InPb [P4/mmm, no. 123], with the lattice vectors of InSn | DFT-r2SCAN | lowest Γ-point phonon frequency excluding acoustic modes (imaginary reported as negative): 29.16 1/cm
LiBaSb [P4/nmm] | DFT-PBEsol | lowest Γ-point phonon frequency excluding acoustic modes (imaginary reported as negative): 63.74 1/cm
AgLaSn [P4/nmm, no. 129] | DFT-PBEsol | density of states N(E) averaged over approximately EF ± 0.2 eV: 0.389 states/eV per atom | directionally averaged bare plasma frequency: 2.314 eV | free-carrier plasma energy in the ab plane: 2.622 eV | Drude plasma frequency for light polarized along c: 1.519 eV | ⟨ρλ⟩ (orientational average): 37.80 10⁻¹⁶ Ω m² | basal-plane resistivity scaling figure of merit (ρ0λ): 32.10 10⁻¹⁶ Ω m²
Hg4ZnS2Se3 [Imm2, no. 44] | DFT-PBEsol | lowest Γ-point phonon frequency excluding acoustic modes (imaginary reported as negative): 18.48 1/cm
SrPt3Tl2 [P6/mmm, no. 191] | PET-MAD-S 1.6 (machine-learned potential) | formation energy per atom: -0.41 eV atom⁻¹
Ta2NbRu [P4/mmm] | DFT-HSE06 | lowest Γ-point phonon frequency excluding acoustic modes (imaginary reported as negative): 124.0 1/cm
VRe [Pm-3m, no. 221] | DFT-HSE06 | V/N: 13.6 Å3/atom
Cu4Zn2Si2Se5S3 [P1, no. 1], under +4.5% shear between [001] and [100] | SG4 | computed Eg: 0.87 eV
chalcopyrite CdGeP2 [I-42d], -1% biaxial strain in the (110) plane | HISS | lowest Γ-point phonon frequency excluding acoustic modes (imaginary reported as negative): 71.67 1/cm
TiSnS2Se2 [P-3m1, no. 164] | r2SCAN+D3(BJ) | V/N: 22.7 Å3/atom
Ga2Al2As3Sb [Fmm2] | MACE-MPA-0 (machine-learned potential) | formation energy per atom: -0.34 eV atom⁻¹
InGaBP3 [P3m1], -3% uniaxial strain along [0001] | r2SCAN+D3(BJ) | computed direct band gap: 0.355 eV
lithium zinc phosphide [P4/nmm, no. 129] | r2SCAN0 | computed direct band gap: 3.015 eV
Li3ClI2 [Imm2, no. 44] | HSE06+BSE | refractive index n at 589 nm with electron-hole interaction: 1.951
KNaTiF6 [P312], +1% biaxial strain in the (10-10) plane | DFT (LDA) | V/N: 15.3 Å3/atom
trigonal BaSi2 [P-3m1] | DFT-HSE06 | density of states N(E) averaged over approximately EF ± 0.2 eV: 0.198 states/eV per atom | average Fermi velocity: 6.334 10⁵ m/s